Computed values

Sn3Hg3Se2Te4 (space group C2/m, No. 12), ordered C2/m structure with 50% unlike-atom pairs by PET-OMAD-S (machine-learned potential) -> energy of formation -0.22 eV per atom
Sn3Zn3Se5Te (space group P3m1, No. 156) by DFT (LDA) (remark: doubtful: it includes the strain energy of another functional's geometry) -> energy of formation -0.36 eV per atom
NbZr3Se5Te3 (space group P3m1) by BEEF-vdW -> energy of formation -0.93 eV per atom
In7P4As3 (space group R3m, No. 160), ordered R3m structure with 29% unlike-atom pairs by MS0 -> energy of formation -0.25 eV per atom
V9Se8 (space group P1) by DFT (PBEsol) -> energy of formation -0.73 eV per atom
Ru3Rh4Co (space group Amm2) by SevenNet-l3i5 (machine-learned potential) -> energy of formation 0.10 eV per atom
Ba3HfZr2Sb6 (space group C2/m, No. 12) by BEEF-vdW -> energy of formation -0.76 eV per atom
VBAsO (space group P4/nmm) by DFT (r2SCAN) -> energy of formation -0.58 eV per atom
Co2Al3 (space group P-3m1, No. 164) by WC (remark: doubtful: it includes the strain energy of another functional's geometry) -> energy of formation -0.44 eV per atom
TiWNiSi3 (space group Amm2, No. 38) by DFT (LDA) (remark: doubtful: it includes the strain energy of another functional's geometry) -> energy of formation -0.40 eV per atom
Ba2Cu2MnO2Se2 (space group I4/mmm) by hybrid DFT (HSE06) (remark: doubtful: it includes the strain energy of another functional's geometry) -> energy of formation -1.61 eV per atom
Sb4SSe5 (space group C2/m, No. 12) by AM05 (remark: doubtful: it includes the strain energy of another functional's geometry) -> energy of formation -0.20 eV per atom
BiInTe3 (space group R3m) by RPA@r2SCAN -> energy of formation -0.29 eV per atom
Zr2Sn2FeCo (space group P4212, No. 90) by MS1 (remark: doubtful) -> energy of formation -0.43 eV per atom
W2S2TeSe (space group Imm2, No. 44) by hybrid DFT (HSE06) (remark: doubtful: it includes the strain energy of another functional's geometry) -> energy of formation -0.47 eV per atom
Al7N2P2As3 (space group Cm, No. 8) by SevenNet-0 (machine-learned potential) -> energy of formation -0.58 eV per atom
Sn2Ge5Se7 (space group R-3m, No. 166) by DFT (LDA) -> energy of formation -0.34 eV per atom
Sn3Bi (space group I-42d, No. 122) by r2SCAN+rVV10 (remark: doubtful: it includes the strain energy of another functional's geometry) -> energy of formation 0.08 eV per atom
cadmium hafnate (space group R-3, No. 148) by SevenNet-0 (machine-learned potential) -> energy of formation -2.56 eV per atom
Ti3PbO (space group Pm-3m, No. 221) by hybrid DFT (HSE06) -> energy of formation -1.09 eV per atom
MgCd2ZnO4 (space group Pmm2, No. 25) by rev-vdW-DF2 -> energy of formation -1.54 eV per atom
RbAuF6 (space group R-3, No. 148) by PET-MAD-S 1.6+D3(BJ) (machine-learned potential) -> energy of formation -1.72 eV per atom
Au2PdSn4 (space group R-3m, No. 166) by PET-OMAD-S (machine-learned potential) -> energy of formation -0.27 eV per atom
NbPb2S5Se (space group P3m1, No. 156) by rev-vdW-DF2 -> energy of formation -0.35 eV per atom